Compound  Symmetry  System  Theory  Remark  Isotropic ¹⁷O hyperfine coupling a [MHz]  Axial ¹⁷O hyperfine coupling b (A∥ = a + 2b) [MHz]  Net spin on the atom (in its Voronoi cell) [electrons]
α-Al2O3  R-3c  Hf on Al's site next to Hf on Al's site, charge 0, spin 1, about Ci symmetry, nucleus: O with 2 Al at 1.77 to 1.86 Å and 2 Hf at 2.07 to 2.11 Å, 2.07 Å from the atom with the most spin, mean of 2 alike  PBEsol on HSE06 geometries  the ground state is unsure  3.18  2.00  0.111